First-principles data

tetragonal Ta6CrRu intermetallic [No. 139], (100)-oriented surface, 4.5 Å thin film by r2SCAN → surface energy 2.8 J/m²
triclinic Y3CuAl3 intermetallic [No. 2], Ge_Al (next to 2 Al), site fraction 1/12 by r2SCAN+SOC (remark: doubtful: it includes the strain energy of another functional's geometry) → substitution energy -1.3 eV
tetragonal potassium rhodium phosphide (KRh2P2) [No. 139], (100)-oriented surface, 5.8 Å thin film by HSE06 (remark: doubtful: it includes the strain energy of another functional's geometry) → surface energy 1.1 J/m²
monoclinic Au1 Bi1 O1 Se1 [No. 4] by PBEsol → lattice constant a 5.625 Å, lattice constant b 5.702 Å, lattice constant c 10.38 Å
monoclinic hafnium zirconium nitride (Hf5Zr2N2) [No. 12] by PET-OMat-S (machine-learned potential) → shear modulus (Hill average) 62.22 GPa, Young's modulus (Hill average) 161.0 GPa, Poisson's ratio (Hill average) 0.293, longitudinal speed of sound in a polycrystal 4.371 km/s, transverse speed of sound in a polycrystal 2.363 km/s, elastic Debye temperature 298.2 K
tetragonal calcium lanthanum selenide (CaLaSe2) [No. 141] by r2SCAN → formation energy -2.2 eV per atom
hexagonal Nb2V3Al intermetallic [No. 194], (10-10)-oriented surface, 4.2 Å thin film by PET-MAD-S 1.6 (machine-learned potential) → surface energy 2.7 J/m²
BaLa5Sb6 [C2/m] by MACE-MPA-0 (machine-learned potential) → shear modulus (Hill average) 28.55 GPa, Young's modulus (Hill average) 70.77 GPa, Poisson's ratio (Hill average) 0.239, longitudinal speed of sound in a polycrystal 3.767 km/s, transverse speed of sound in a polycrystal 2.205 km/s, elastic Debye temperature 218.8 K